Compound & Symmetry & System & Functional & Computed band gap [eV] \\
\hline
LiZrBi & P4/nmm & - & r²SCAN & 0.00 \\
Ta3AlC2 & P63/mmc & +0.5% uniaxial strain along [1-100] & HSE & 0.00 \\
WTi3N4 & P3m1 & - & HSE & 0.00 \\
ZnZrO₃ & R3̄ & - & LDA+U & 3.95 \\
AlB₄N₅ & I4̄ & +4.5% (001) biaxial strain & HSE & 4.65 \\
Ag₃SO₄F & P4̄3m & - & HSE & 2.62 \\
MoCu₃Al₂ & P4/mmm & - & r²SCAN & 0.00 \\
LaInSb₂Te₆ & Imm2 & - & HSE & 0.00 \\